Computed values

When α-Cr2O3(01-12) contacted by orthorhombic NiGe(001) is calculated with r²SCAN+rVV10 with HSE06 band edges (remark: this method failed a lab check: a barrier's change between two metals on one substrate), the Schottky barrier to the conduction band is 2.49 eV and the Schottky barrier to the valence band is 2.05 eV.